Computed values

La-doped m-HfO<sub>2</sub> (space group P21/c), 6.25 cat.% La, with 1.56% compensating and 1.56% uncompensated vacancies on the O sites, fully relaxed, single Hf<sub>30</sub>La<sub>2</sub>O<sub>62</sub> SQS by DFT-LDA (remark: not checked against measurements) => relative energy (polar Pca2_1 phase = 0) -20.3 meV per formula unit
cubic diamond (carbon), Na<sub>C</sub>, q = -1, S = 1, near-C2v point group by r²SCAN on HSE06 geometries => total spin-up minus spin-down population of the C atoms 1.90 electrons, total spin-up minus spin-down population of the Na atoms 0.10 electrons
wurtzite ZnO (P63mc), Ag on Zn's site next to a vacancy of Zn, net spin 1 μB at charge 0 and 0 μB at charge -1 by HISS (remark: a lower electronic state was found; such values missed their lab check) => PL FWHM (0 K, electron capture, initial charge 0) 0.49 eV
hydroxylated monoclinic HfO<sub>2</sub> (-111) with terminal and bridging OH densities of 2.3 and 2.3 nm⁻² respectively, reaction O-Mg(C5H5)* + H2O → O-Mg(OH)* + CpH (co-reactant's ligand exchange; following O-H* + MgCp2 → O-Mg(C5H5)* + CpH; the grafted Mg is bonded to two O and one OH of the surface), slab area 1.31 nm² per cell by RPBE//r²SCAN+rVV10 (remark: not checked against measurements) => initial-state adsorption energy ΔE<sub>ads</sub> (negative if energetically favourable) -0.72 eV, reaction energy from separated reactants to separated products -0.43 eV, final-state energy with the by-product desorbed, referenced to the isolated reactants (best site found) -0.69 eV, energy change on going from infinitely separated reactants to surface-bound products, before any desorb -0.52 eV, ΔE for desorption of the volatile product 0.09 eV
the gas-phase abstraction Nb(CH3)3Cl2 + NH2 → Nb(CH2)(CH3)2Cl2 + NH3 by PW6B95-D3(BJ)//ωB97X-D3(BJ) (remark: the same calculation in ωB97M-V missed its lab check on activation energies) => activation enthalpy at 298 K relative to the separated reactants on the doublet surface 13.7 kJ mol⁻¹
aluminium nitride (AlN), Li<sub>Al</sub>, charge 0, spin 1, about Cs symmetry, nucleus: Al with 4 N at 1.87 to 1.91 Å, 1.89 Å from the atom with the most spin, mean of 2 alike by HSE06 hybrid DFT => ²⁷Al C<sub>Q</sub> 5.22 MHz, electric field gradient asymmetry parameter 0.44, Voronoi atomic spin population ρ -0.003 electrons, site-projected net spin of s character (PAW sphere) -0.003 electrons, p-orbital spin population in the atom's PAW sphere -0.005 electrons, integrated d spin density inside the atomic PAW sphere 0.003 electrons
NH<sub>2</sub>/NH-terminated β-Si<sub>3</sub>N<sub>4</sub>(0001) (6.0 NH<sub>2</sub> nm⁻², 6.0 NH nm⁻²), band of the N-H stretch of weakly hydrogen-bonded NH bonded to two Si (the higher in wavenumber of 2 such; one mode per cell) at the reacting site before the step N-HfCl3* + NH3 → N-HfCl2(NH2)* + HCl (earlier: HfCl4 binds at N-H and loses Cl as HCl), supercell cross-section 1.5 nm² by DFT (PBEsol) (remark: such values missed their lab check in r2SCAN+rVV10) => ω<sub>harm</sub> 3383 1/cm
Si3Ge (P-4m2) with N on 1.04% of the Si sites (3.8×10²⁰ cm⁻³), ordered alloy, periodic array of neutral dopants, site beside 4 Si, at the undoped r2SCAN lattice, site symmetry m, no spin-orbit coupling by LAK on r²SCAN geometries (remark: not checked against measurements; another form is close in energy, and other methods may prefer it) => shift due to doping of the lowest-energy majority-spin level arising from the splitting of the valence band maximum (VBM) -0.035 eV, weight of the valence band maximum (VBM) state in its lowest split level, majority spin 57 %, doping-induced shift of the second-lowest level of the split valence band edge (majority spin) 0.046 eV, spectral weight of the 2nd-lowest sublevel of the split VB edge for majority spin 37 %
nickel monosilicide (NiSi) (Pnma), P<sub>i</sub>, ground-state site, P source gas: P2 by r²SCAN+rVV10 on rescaled r²SCAN geometries (remark: not checked against measurements; the lowest interstitial has a host atom off its site, which may take a high barrier to reach; in the undisturbed crystal it would dissolve less, bind to vacancies much more strongly and perhaps move faster) => energy of solution ΔE<sub>sol</sub> (ZPE not included) 1.64 eV, energy of dissolution (r2SCAN ZPVE included) 1.68 eV
amorphous Ga-Zn oxide (Ga:Zn = 2:1), O atom (neighbours Ga at 1.81 Å (which has 4 O), Ga at 1.91 Å (5 O), Zn at 1.93 Å (4 O); 3.1 Å from the defect) at interstitial H (charge -1; as H on metal; nearest metals Ga at 1.6 Å, Zn at 1.8 Å, Zn at 3.0 Å, Ga at 3.4 Å and Ga at 3.4 Å) by r2SCAN meta-GGA (remark: not checked against measurements; a learned potential made the glass; usually not the lowest form at this charge; without the cell's charged background, about 0.2 eV higher per unit of positive charge; with the core hole its sign may differ) => O 1s BE shift (initial state only) vs. mean O BE of the defect-free film -0.39 eV, O 1s binding energy shift in the initial-state approximation, relative to the same atom without the defect -0.64 eV
orthorhombic lead(II) zirconate, Fe<sub>Zr</sub> by r2SCAN meta-GGA => closest iron–oxygen distance, charge state -4 1.99 Å, iron displacement from the lattice site in the -4 charge state 0.58 Å
unsupported (011) nanosheet comprising 8 cationic layers of orthorhombic Pca21-ZrO<sub>2</sub>, polar axis ∥ c, 1×2 cell (76 Å²), F⁻ added on the (+) face and O→F substitution on the (−) face, 3 each per cell by one-shot HSE06 on r²SCAN+rVV10 orbitals and geometries (remark: not checked against measurements; includes the effect of the field from its faces' net charge; the bare film is only metastable; it may have no barrier to the lower form; only metastable) => energy change ΔE on adding charges to the faces of the bare film by uptake of HF and loss of H<sub>2</sub>O (per pair, negative when favoured) -3.020 eV
Ge(110), with one H on each top Ge atom, etch step (*Ge)(*GeH)2Ge• + Br2(g) → (*Ge)(*GeH)2GeBr + Br(g) (the dangling bond taking Br from Br2), 1.36 nm² cell by HSE06-D3(BJ)//r²SCAN+rVV10 (remark: its k-points omit Γ, so the gap may be too wide) => computed electronic band gap of the thin slab prior to the step, with surface states included 1.14 eV, HOMO level of the slab before the etch step (E<sub>vac</sub> = 0) -5.04 eV, lowest unoccupied orbital energy of the initial slab on the absolute vacuum scale -3.90 eV, computed E<sub>g</sub> (thin slab with surface states, after the step, any gaseous product desorbed) 2.46 eV, top of the slab's occupied states relative to vacuum at the end of the step, with any evolved gas removed -5.38 eV, vacuum-referenced energy of the slab's lowest unoccupied state after reaction and desorption of any volatile product -2.93 eV
A-lanthanum sesquioxide, Al<sub>La</sub>–Al<sub>La</sub> complex, charge state +1, total spin 1/2, approximate point group C1 by PBEsol on HSE06 geometries => total spin-up minus spin-down population of the Al atoms 0.00 electrons, total spin-up minus spin-down population of the La atoms -0.01 electrons, total spin-up minus spin-down population of the O atoms 1.01 electrons
clean (10-10) surface of GaN, N atom (bonded to 2 C and Ti; one of 2 alike) of intact adsorbed Ti(NMe2)4, at a coverage of 1.01/nm² by r²SCAN ΔSCF on r²SCAN+rVV10 geometries (remark: its lab check passed, but had no case like this; partly dissociated, with a bond stretched by over 18%) => E<sub>B</sub>(N 1s) (adsorbate-free surface E<sub>vac</sub> = 0, calibrated to one experimental line) 403.21 eV, ΔBE(N 1s) vs. the substrate peak 1.43 eV, initial-state component of the N 1s binding energy shift with respect to the substrate line 0.69 eV, final-state term of ΔE<sub>B</sub>(N 1s) relative to the substrate peak 0.74 eV
amorphous Ga-Zn oxide (Ga:Zn = 1:1), O atom (bonded to 1 Ga and 2 Zn; 3.68 Å from the defect) at an O vacancy holding one H (charge -1; as H on metal; the missing O was bonded to 1 Ga and 3 Zn; nearest metals Zn at 1.7 Å, Ga at 1.7 Å, Zn at 1.8 Å, Zn at 2.1 Å and Zn at 3.7 Å) by r2SCAN meta-GGA (remark: such values missed their lab check; a learned potential made the glass; it may ionize in a larger cell; metals trap two of the electrons; the sign means little, as η is near 1) => ¹⁷O quadrupolar coupling constant C_Q 3.96 MHz, quadrupolar asymmetry parameter η<sub>Q</sub> 0.93
Pca2₁ ZrO<sub>2</sub> with 3.12% Y on cation sites and 1.56% H on anion sites, no applied stress, random alloy modelled by one Zr<sub>31</sub>YO<sub>63</sub>H SQS, single-domain, axis convention: 1 the longest axis, 3 parallel to P on the fluorite-referenced branch by DFT (PBEsol) (remark: not checked against measurements) => piezoelectric modulus d<sub>33</sub> -2.5 pm/V, piezoelectric modulus d<sub>31</sub> -2.1 pm/V, piezoelectric modulus d<sub>32</sub> -3.1 pm/V, piezoelectric modulus d<sub>15</sub> -2.9 pm/V, piezoelectric modulus d<sub>24</sub> 9.4 pm/V, effective piezoelectric coefficient d33,f of a clamped film along c -4.19 pm/V
clean (110) surface of IrO<sub>2</sub>, etch step *Ir + *OH + HBr(g) → *Ir-Br + H2O(g) (HBr turning OH into H2O; once the site has reacted with 1 HBr), 1.20 nm^2 surface supercell by RPBE//r²SCAN+rVV10 (remark: not checked against measurements) => reaction energy from the separated reactants to the separated products 0.35 eV, energy of the separated products relative to the separated reactants, at the most favourable site found -0.26 eV, E(adsorbed products) − E(separated reactants) -1.14 eV
initially bare α-Al2O3(0001), after replacing 7.3 O per nm² by S, 1.37 nm² cell by RPBE//r²SCAN+rVV10 (remark: a rebuilt layer, which a real surface needn't reach) => vacuum potential energy step change from the unmodified surface, relative to the deep-slab potential 1.62 eV
otherwise H-covered Si(110), band of the Si-H stretch of SiH bonded to three Si (2 modes per cell) at the reacting site after the step PH3(g) → PH2* + H* (at two bonded surface atoms (bare Ge and bare Ge)), 1.3 nm² cell by DFT (PBEsol) (remark: the product may have lower forms) => intensity-weighted harmonic frequency ΣI_iω_i/ΣI_i 2090 1/cm
rhombohedral lanthanum aluminium oxide, Mg<sub>Al</sub>–Si<sub>Al</sub> complex, ground-state structure at each charge state q by DD-r²SCAN (remark: rough, as the host's stress is far from linear; not checked against measurements) => relaxation volume of the defect with charge 0 2.1 Å^3, formation energy sensitivity to equibiaxial tensile strain in the (001) plane for the defect with charge 0, ∂E<sub>form</sub>/∂ε -46 meV/%, strain derivative of the defect formation energy for uniaxial stress along [100] (tensile strain positive), charge state 0, minimum over defect orientations -16 meV/%, rate of change of the formation energy with uniaxial-stress tensile strain along [100], q = 0, highest value over orientations -1 meV/%
otherwise H-covered Si(110), reaction Cl* + H* → HCl(g) (recombinative desorption) at two top atoms that face each other across a trough (Ge-Cl and Ge-H), 1.25 nm² cell by r²SCAN+rVV10 (remark: not checked against measurements) => E<sub>rxn</sub> to fully separated products 2.40 eV
amorphous In-Ga oxide (In:Ga = 1:2), Ga atom (neighbours O at 1.85, 1.86, 1.87 and 2.06 Å; H at 1.89 Å; nearest metal Ga at 2.81 Å; 1.45 Å from the defect) at an O vacancy holding one H (charge 0; as H on metal; the missing O was bonded to 1 In and 3 Ga; nearest metals Ga at 1.4 Å, Ga at 2.2 Å, In at 2.3 Å, Ga at 2.7 Å and Ga at 3.3 Å) by r2SCAN meta-GGA (remark: a learned potential made the glass; it may ionize in a larger cell; this form is never the stable one in HSE06) => spin-up minus spin-down s-electron count in the atomic PAW sphere 0.012 electrons, p-orbital spin population in the atom's PAW sphere 0.016 electrons, d contribution to the atomic spin moment inside the PAW sphere 0.012 electrons
zirconium trialuminide (Al<sub>3</sub>Zr) (I4/mmm), free-standing 1.15 nm diameter [100] nanowire, D0₂₃ structure, repeat unit Al<sub>18</sub>Zr<sub>6</sub> (24 atoms) by PBEsol on rescaled r²SCAN geometries (remark: functionals differ widely on its moments) => electronic density of states at the Fermi energy, N(E<sub>F</sub>) 0.815 states/(eV atom)
antiparallel bilayer of GaSe-type AlS on GaS in AbbA CbbC stacking, stacking listed bottom to top, anions in uppercase, layers strained to a common in-plane lattice constant by HSE06 on r²SCAN+rVV10 geometries (remark: not checked against measurements) => E<sub>VBM</sub> relative to the top-surface vacuum level, at k = Γ + 0.20(K − Γ) -6.527 eV, proportion of the valence-band-edge state localised in layer 1 from the bottom 56 %, proportion of the valence-band-edge state localised in layer 2 from the bottom 44 %, conduction band minimum at M relative to the top vacuum level -3.949 eV, share of the CBM partial charge density in layer 1 from the bottom 4 %, share of the CBM partial charge density in layer 2 from the bottom 96 %
cubic zinc monosulfide, Cl<sub>S</sub>–H<sub>i</sub> complex, charge 0, atom: Cl with 4 Zn at 2.36 to 2.79 Å, part of the defect by PBEsol ΔSCF on r²SCAN geometries (remark: such values missed their lab check, which had only other elements) => Cl 2p core-level shift with respect to Cl_S in the +1 charge state -1.03 eV
wolfram (W) (Pm-3n), interstitial Zn (Zn<sub>i</sub>) diffusion by r2SCAN meta-GGA (remark: not checked against measurements) => formation energy of the highest transition state for Zn migration, referenced to bulk Zn 7.14 eV
4H-carborundum, B<sub>Si</sub>–Vac<sub>Si</sub> complex, ground-state structure at each charge state q by HSE06 hybrid DFT (remark: the spin is unsure; the pair may not be bound; its two charges lie on unlike sites or axes; not checked against measurements) => ε(-2/-3) − E<sub>VBM</sub> at ΔV/V = -1.5% (hydrostatic) 2.722 eV, ε(-2/-3) − E<sub>VBM</sub> at ΔV/V = +1.5% (hydrostatic) 2.650 eV, CTL (-2/-3) referenced to the valence band edge, -2% in-plane biaxial strain on (001) 2.606 eV, CTL (-2/-3) referenced to the valence band edge, +2% in-plane biaxial strain on (001) 2.548 eV, ε(-2/-3) − E<sub>VBM</sub> for the lowest-energy orientation under [100] uniaxial stress at -1% strain 2.621 eV, ε(-2/-3) − E<sub>VBM</sub> for the lowest-energy orientation under [100] uniaxial stress at +1% strain 2.641 eV
elementary step cyclo[C(CH<sub>2</sub>CH<sub>3</sub>)(SiH<sub>3</sub>)CHCHCHCH]* → cyclo[C(CH<sub>2</sub>CH<sub>3</sub>)(SiH<sub>2</sub>)CHCHCHCH]* + H* on the Co/Si-terminated CoSi<sub>2</sub>(110) surface by RPBE//rev-vdW-DF2 (remark: the barrier may be too low, as DFT didn't follow the whole path; it probably has a faster way to split) => activation energy (E<sub>a</sub>) relative to the adsorbed reactant state 1.34 eV, saddle-point energy with respect to the gaseous reactant 1.18 eV
amorphous In-Ga-Zn oxide (In:Ga:Zn = 2:1:2), O atom (bonded to 3 In and 1 Ga at 2.00 to 2.40 Å), defect-free, quenched sample 7 by HSE06 on r²SCAN geometries (remark: such values missed their lab check; a learned potential made the glass) => ¹⁷O quadrupolar coupling constant C_Q 2.33 MHz
1T-hafnium(IV) sulfide, Er<sub>Hf</sub>, each chemical potential set to the energy per atom of the pure element by r²SCAN+rVV10 with HSE06 band edges (remark: the guest's 4f shell is frozen; not checked against measurements) => defect formation energy E^f for a mid-gap Fermi level -0.07 eV, most stable charge state with the Fermi level at midgap -1 e
amorphous HfO2 on amorphous InGaZn4O7, In atom (bonded to 5 O at 2.09 to 2.33 Å; 3.8 Å from the defect's centre; 4.1 Å into the amorphous InGaZn4O7 from the interface) at a Zn vacancy with added H (charge +2; spin moment 1 μB; 2.5 Å into the amorphous InGaZn4O7 from the interface) in a stack by HSE06 ΔSCF (remark: atoms' shifts narrowly missed their lab check; one small model of the interface; the mean of any spin-split line; includes a wider rearrangement of the stack; atoms move off their sites; the passivant doesn't stay bonded at the defect) => In 3d chemical shift from the average binding energy in the bulk-like region of the amorphous InGaZn<sub>4</sub>O<sub>7</sub> in the absence of the defect -0.07 eV